1. KRaHgAs [F-43m]: r2SCAN+rVV10 density 6.80 g/cm³, cohesive energy 2.32 eV/atom
2. La1 O3 Sr2 [Immm]: r2SCAN+rVV10 density 5.94 g/cm³, energy above competing phases 65 meV/atom, cohesive energy 5.79 eV/atom, states at Fermi level 0.25 per eV per atom
3. O1 V8 [P42/mnm]: r²SCAN density 6.31 g/cm³, energy above competing phases -31 meV/atom, cohesive energy 5.01 eV/atom, states at Fermi level 0.80 per eV per atom
4. ordered Ge0.75Si0.25 [R-3]: r2SCANh density 5.13 g/cm³, energy above competing phases 201 meV/atom
5. L21 Rh2MnSn: r²SCAN density 10.27 g/cm³, energy above competing phases -59 meV/atom, states at Fermi level 0.51 per eV per atom
6. F12 Mn1 O2 Rb2 Zr3 [Imm2]: r2SCAN+U+rVV10 density 4.27 g/cm³, energy above competing phases 60 meV/atom
7. La1 Sr2 [P4/nmm]: r²SCAN density 3.48 g/cm³, cohesive energy 2.46 eV/atom, states at Fermi level 1.16 per eV per atom
8. Al14 Ge1 Ta2 Zn3 [P21/m]: r²SCAN density 5.30 g/cm³, energy above competing phases 72 meV/atom, cohesive energy 3.80 eV/atom, states at Fermi level 0.35 per eV per atom
9. N2 P1 Sm1 [Pmmn]: r²SCAN density 5.22 g/cm³, energy above competing phases 245 meV/atom
10. NbAl4 [I4/m]: r²SCAN density 4.16 g/cm³, energy above competing phases 127 meV/atom, cohesive energy 4.42 eV/atom, states at Fermi level 0.56 per eV per atom
11. As1 Ge1 O6 Y1 [P312]: r²SCAN density 5.45 g/cm³, energy above competing phases 43 meV/atom, cohesive energy 5.41 eV/atom
12. Ba1 O12 Ta8 [R-3]: r²SCAN density 11.16 g/cm³, energy above competing phases 146 meV/atom, cohesive energy 7.29 eV/atom, states at Fermi level 0.32 per eV per atom
13. MgW2C3 [P63/mmc]: r²SCAN density 11.13 g/cm³, energy above competing phases 248 meV/atom, cohesive energy 6.62 eV/atom, states at Fermi level 0.45 per eV per atom
14. breyite (calcium metasilicate) [P-1]: r²SCAN density 3.08 g/cm³, energy above competing phases 14 meV/atom, cohesive energy 6.32 eV/atom [observed: density 2.91 g/cm³ (wollastonite, triclinic, approximate, natural mineral)]
15. H1 Mo1 O2 [P21/m]: r2SCAN+U density 5.07 g/cm³, energy above competing phases -14 meV/atom
16. Au1 Rb1 Zn2 [R3m]: r²SCAN density 6.19 g/cm³, energy above competing phases -22 meV/atom, cohesive energy 2.00 eV/atom, states at Fermi level 0.33 per eV per atom
17. KB3Se5 [Pna21]: r²SCAN density 3.56 g/cm³, energy above competing phases 66 meV/atom, cohesive energy 3.97 eV/atom
18. Nb4 O5 Ti1 [P4/mmm]: r²SCAN density 6.78 g/cm³, energy above competing phases 16 meV/atom, cohesive energy 6.79 eV/atom, states at Fermi level 0.31 per eV per atom
19. As1 Cu1 Ga6 S5 [P31m]: r²SCAN density 4.11 g/cm³, cohesive energy 3.53 eV/atom
20. Pt3SeS2 [C2/c]: r²SCAN density 10.26 g/cm³, energy above competing phases 29 meV/atom, cohesive energy 4.71 eV/atom
21. Ge1 Na1 S2 [R-3m]: r2SCAN+rVV10 density 3.48 g/cm³, energy above competing phases 160 meV/atom, cohesive energy 3.51 eV/atom, states at Fermi level 0.48 per eV per atom
22. Cl2 H8 N4 Zn1 [C2/m]: r2SCAN+rVV10 density 2.42 g/cm³, energy above competing phases 150 meV/atom, cohesive energy 3.30 eV/atom
23. La4 Ni1 Te4 [P-43m]: r²SCAN density 6.64 g/cm³, energy above competing phases 78 meV/atom, cohesive energy 4.83 eV/atom, states at Fermi level 0.60 per eV per atom
24. Mn2Co [P-3m1]: r²SCAN density 7.50 g/cm³, energy above competing phases 177 meV/atom, cohesive energy 3.78 eV/atom, states at Fermi level 0.67 per eV per atom
25. C1 Hf2 Tl1 [R-3m]: r²SCAN density 13.43 g/cm³, cohesive energy 6.31 eV/atom, states at Fermi level 0.238 per eV per atom [observed: C1 Hf2 Tl1 (M2AX (211 MAX phase), P63/mmc): density 13.65 g/cm³ (theoretical density from lattice parameters)]
26. aluminium vanadate [C2/m]: r²SCAN density 3.70 g/cm³, energy above competing phases 11 meV/atom, cohesive energy 6.12 eV/atom
27. WMo2O6 [P321]: r2SCAN+U density 7.34 g/cm³, energy above competing phases 21 meV/atom
28. O24 Te7 W1 [R-3]: r²SCAN density 6.51 g/cm³, energy above competing phases 6 meV/atom, cohesive energy 3.97 eV/atom
29. Hg2 In1 Pb1 [P4/mmm]: r²SCAN density 11.26 g/cm³, cohesive energy 1.50 eV/atom, states at Fermi level 0.442 per eV per atom
30. Mo3 Na1 Se5 Tc3 Te3 [P1]: r2SCAN+rVV10 density 6.89 g/cm³, energy above competing phases -23 meV/atom, cohesive energy 4.63 eV/atom
31. wurtzite cadmium sulphide: r²SCAN density 4.72 g/cm³, energy above competing phases -416 meV/atom, cohesive energy 2.82 eV/atom [observed: density 4.82 g/cm³ (greenockite, hexagonal), cohesive energy 2.84 eV per atom (heats of formation)]
32. ordered Tc4Ge0.5Si0.5 [Amm2]: r²SCAN density 10.46 g/cm³, cohesive energy 5.93 eV/atom, states at Fermi level 0.791 per eV per atom